DFT results

compound  case  method  remark  result
O-vacancy defect with 2 added H near the interface of amorphous SiO2 on amorphous InGaZnO4, model 2  1.7 Å deep in a-SiO2, measured from interface 1  r²SCAN  one site in one model; a metastable level in HSE06; the passivant doesn't stay bonded at the defect; includes a wider rearrangement of the stack; its depth differs with its charge; the same calculation in HSE06 missed its lab check  +2/0 trap level above the valence band edge of amorphous InGaZnO4 1.20 eV
an O vacancy with 2 N in place of 2 O beside it near the interface of amorphous Al2O3 on amorphous InGaZnO4  1.2 Å into the amorphous Al2O3 from interface 1  TASK  one site in one model; the glass itself may hold the carrier; the defect moves or rebonds away from this site; includes a wider rearrangement of the stack; the same calculation in HSE06 missed its lab check  +3/0 trap level above the valence band edge of amorphous InGaZnO4 0.56 eV
an O vacancy near the interface of amorphous HfO2 on amorphous InGaZnO4  2.4 Å into the amorphous InGaZnO4 from interface 1  TASK  one site in one model; the glass itself may hold the carrier; includes a wider rearrangement of the stack; a lower structure may be missing; the same calculation in HSE06 missed its lab check  +2/0 trap level above the valence band edge of amorphous InGaZnO4 2.11 eV